Simulation summary

crystal, system, theory, remark, theoretical mean energy of the lowest Ti d level in the gap (above the valence band edge) [eV], theoretical bottom of the lowest Ti d level in the gap (above the valence band edge) [eV], theoretical top of the lowest Ti d level in the gap (above the valence band edge) [eV], filling of the lowest Ti d level in the gap [%], share on Ti of the lowest Ti d level in the gap [%]
P63mc 4H-SiC with 2.78% Ti occupancy of the C sublattice (1.3×10²¹ cm⁻³), "periodically repeated neutral dopants, k site coordinated by 4 Si, r2SCAN lattice constants of the pristine host, site symmetry m, no SOC", HSE06 on r2SCAN geometries, not checked against measurements, 1.21, 1.00, 1.47, 100, 45